Calculated properties

formula & system & method & remark & result \\
\hline
gaseous GeH2Et2 & name: diethylgermane & r2SCAN-D4//ωB97X-D3(BJ) & not checked against measurements & vertical ionization energy 9.49 eV; adiabatic IE 8.72 eV \\
gaseous CoCp(CO)(NH3) & name: ammine(carbonyl)(cyclopentadienyl)cobalt & B2GP-PLYP-D3(BJ)//ωB97X-D3(BJ) & not checked against measurements; a ground state's spin is unsure; spin-contaminated & vertical ionization energy 6.10 eV; adiabatic IE 5.43 eV; adiabatic electron affinity for forming the anion as weakly bound fragments 0.75 eV \\